First-principles data

Crystal & Space group & Case & Theory & Remark & Harmonic mean of the directional hole effective masses [mₑ] \\
\hline
C8H20AuF6N4P & C2/m, No. 12 & at p = 2 GPa & HSE06+D3 & doubtful & 3.007 \\